Formula, System, Method, Remark, Result
SF6 adsorbed on bare wurtzite ZnO(10-10), "coverage 0.75 per nm², intact", r2SCAN+rVV10, -, sum of the net atomic Bader charges over the adsorbate -0.03 e; vacuum level shift upon adsorption -0.24 eV
SiH2Cl2_ad on the Si-terminated (112) facet of tetragonal WSi2 in the presence of 14.5 preadsorbed silicon atoms per nm², slab area 1.24 × 10⁻¹⁴ cm² per cell, rev-vdW-DF2, the surface itself rearranges; the layer rearranges into a lower form than its reference; an adsorbed state may be short-lived; the search may have missed a lower arrangement of the layer, Bader net charge Q_ads -0.05 e; change in surface work function after adsorption 0.14 eV; highest-frequency harmonic mode of the adsorbate 2206 cm^-1
CH3O on the (321) surface of molybdenum precovered with 10.8 fluorine atoms per nm², slab area 1.11 × 10⁻¹⁴ cm² per cell, rev-vdW-DF2, -, Bader net charge Q_ads -0.50 e; change in surface work function after adsorption -0.21 eV; highest-frequency harmonic mode of the adsorbate 3067 cm^-1
chd adsorbed on Ru(0001) precovered with 0.6 cymene per nm², "1.59 nm² cell, chd: 1,3-cyclohexadiene, cymene: p-cymene", rev-vdW-DF2, -, Bader net charge Q_ads -0.37 e; change in surface work function after adsorption -0.45 eV; highest-frequency harmonic mode of the adsorbate 3039 cm^-1
"SiHI2 on NiSi(111) (Ni/Si termination) precovered by N,N′-diisopropylacetamidinate at 1.3 per nm²", "1.54 nm² cell, iPr-amd: N,N'-diisopropylacetamidinate", rev-vdW-DF2, -, Bader net charge Q_ads -0.23 e; change in surface work function after adsorption 0.50 eV; highest-frequency harmonic mode of the adsorbate 2073 cm^-1
WF6 on chlorine-treated α-Al2O3(0001) with 5.1/nm² terminal Cl and 5.1/nm² bridging OH, 0.73 intact molecules per nm², r2SCAN+rVV10, "at best metastable, as a reacted form is lower in r2SCAN+rVV10", sum of the net atomic Bader charges over the adsorbate -0.04 e; vacuum level shift upon adsorption -0.28 eV
atomic I adsorbed on Al-terminated θ-CuAl2(001) precovered with 6.8 I per nm², 1.46 nm² cell, rev-vdW-DF2, the surface itself rearranges, Bader net charge Q_ads -0.66 e; change in surface work function after adsorption -0.04 eV; highest-frequency harmonic mode of the adsorbate 118 cm^-1
Rh(cyclo[CCHCHCHCH]) adsorbed on Al/Rh-terminated RhAl(110) precovered with 4.9 AlCl per nm², 1.01 nm² cell, rev-vdW-DF2, an adsorbed state may be short-lived, Bader net charge Q_ads -1.87 e; change in surface work function after adsorption -0.82 eV; highest-frequency harmonic mode of the adsorbate 3150 cm^-1
"SiH2CH3 adsorbate on delta-Ni2Si(100) indexed with b < a < c, Ni termination, precovered with PF3 at 2.9 nm⁻²", slab area 1.05 × 10⁻¹⁴ cm² per cell, rev-vdW-DF2, "the layer rearranges into a higher form than its reference, and a lower one may exist", Bader net charge Q_ads 0.22 e; change in surface work function after adsorption -0.27 eV; highest-frequency harmonic mode of the adsorbate 3030 cm^-1
Ir(MeCp)(cod) adsorbed on Ir(111) precovered with 3.7 N per nm², "1.61 nm² cell, cod: 1,5-cyclooctadiene", rev-vdW-DF2, -, Bader net charge Q_ads 0.44 e; change in surface work function after adsorption -1.63 eV; highest-frequency harmonic mode of the adsorbate 3136 cm^-1
"hexafluoroacetylacetone (enol) adsorbed on fluorinated monoclinic ZrO2(-111), with 18.0 F per nm²", 0.75 intact molecules per nm², r2SCAN+rVV10, "the surface is metastable, as it has a lower form; a bond of the surface opens", sum of the net atomic Bader charges over the adsorbate 0.06 e; vacuum level shift upon adsorption -0.91 eV
CH3 adsorbed on Ru/Si-terminated CsCl-type RuSi(110) precovered with 13.4 O per nm², 0.97 nm² cell, rev-vdW-DF2, the surface itself rearranges; the layer rearranges into a lower form than its reference; an adsorbed state may be short-lived; the layer has a lower arrangement that the search missed; may include a further rebuilding of the surface, Bader net charge Q_ads -0.61 e; change in surface work function after adsorption -0.37 eV; highest-frequency harmonic mode of the adsorbate 3040 cm^-1
Ru(CH3NC(CH3)NCH2)/RuAl(110) (Al/Ru termination), -, rev-vdW-DF2, -, Bader net charge Q_ads -1.12 e; adsorption-induced work function change at a coverage of one adsorbate per 1.01 nm² -1.43 eV; highest-frequency harmonic mode of the adsorbate 3067 cm^-1
"EtSH adsorbed on Si(111), with one F on each top Si atom", "coverage 0.87 per nm², intact", r2SCAN+rVV10, an idealized termination, sum of the net atomic Bader charges over the adsorbate 0.11 e; vacuum level shift upon adsorption -0.62 eV
RhF6 on the (111) surface of rhodium precovered with 11.9 aluminum atoms per nm², slab area 1.01 × 10⁻¹⁴ cm² per cell, rev-vdW-DF2, it may split as it lands; the search may have missed a lower arrangement of the layer, Bader net charge Q_ads -2.67 e; change in surface work function after adsorption 2.29 eV; highest-frequency harmonic mode of the adsorbate 614 cm^-1
"hexafluoroacetylacetone (enol) adsorbed on hydroxylated monoclinic HfO2(-111), with 2.3 terminal OH, 2.3 bridging OH and 2.3 H2O per nm²", 0.76 intact molecules per nm², r2SCAN+rVV10, "at best metastable, as a reacted form is lower in r2SCAN+rVV10; a bond of the surface opens", sum of the net atomic Bader charges over the adsorbate -0.25 e; vacuum level shift upon adsorption 0.52 eV
SiH3N(CH3)2 on TaSi2(10-12) with Si termination and an F precoverage of 15.7 per nm², slab area 1.53 × 10⁻¹⁴ cm² per cell, rev-vdW-DF2, the surface itself rearranges; the layer rearranges into a lower form than its reference; it may split as it lands; the layer has a lower arrangement that the search missed; the search may have missed a lower arrangement of the layer; may include a further rebuilding of the surface, Bader net charge Q_ads 0.16 e; change in surface work function after adsorption -1.18 eV; highest-frequency harmonic mode of the adsorbate 3041 cm^-1
NbF5* on Si-terminated NbSi2(10-12) precovered by CH3* at 6.5 nm⁻², slab area 1.53 × 10⁻¹⁴ cm² per cell, rev-vdW-DF2, the surface itself rearranges; an adsorbed state may be short-lived; may include a further rebuilding of the surface, Bader net charge Q_ads -0.28 e; change in surface work function after adsorption 0.49 eV; highest-frequency harmonic mode of the adsorbate 694 cm^-1
CH3CHOH adsorbed on Pt(111), -, rev-vdW-DF2, -, Bader net charge Q_ads 0.17 e; adsorption-induced work function change at a coverage of one adsorbate per 1.29 nm² -0.42 eV; highest-frequency harmonic mode of the adsorbate 3443 cm^-1
"GaMe3 adsorbed on fluorinated rutile GeO2(110), with 5.6 terminal F and 5.6 bridging F per nm²", 0.93 intact molecules per nm², r2SCAN+rVV10, "the gap nearly closes, so it's sensitive to the cell and method", sum of the net atomic Bader charges over the adsorbate 0.37 e; vacuum level shift upon adsorption -1.13 eV; absolute Hirshfeld spin moment of the adsorbate 0.36 μB
"ZrCl4 adsorbate on pristine zb ZnS(110), no passivation", 0.82 intact molecules per nm², r2SCAN+rVV10, -, sum of the net atomic Bader charges over the adsorbate -0.03 e; vacuum level shift upon adsorption 0.45 eV
"EtOH adsorbed on AlN(0001), with three F for every four top Al atoms", 1.00 intact molecules per nm², r2SCAN+rVV10, the slab has an unscreened polarization field; a bond of the surface opens, sum of the net atomic Bader charges over the adsorbate 0.02 e; vacuum level shift upon adsorption -0.34 eV
NiCl adsorbate on the NiAl(110) slab with mixed Al–Ni termination and a pre-existing Al adlayer of 12.8 atoms/nm², slab area 0.94 × 10⁻¹⁴ cm² per cell, rev-vdW-DF2, -, Bader net charge Q_ads -2.42 e; change in surface work function after adsorption 0.35 eV; highest-frequency harmonic mode of the adsorbate 299 cm^-1
BCl3 on hydroxylated MgO(111) with a bridging-OH density of 13.1 per nm², 1.09 intact molecules per nm², r2SCAN+rVV10, a bond of the surface opens, sum of the net atomic Bader charges over the adsorbate 0.02 e; vacuum level shift upon adsorption 2.86 eV